Simulation summary

| compound | space group | theory | remark | cell volume per atom [Å³ per atom] |
|---|---|---|---|---|
| RuIr | Pm3̄m | HSE12 | doubtful | 15.2 |
| wurtzite MgSe | P63mc | PET-OMAD-S (machine-learned potential) | - | 26.1 |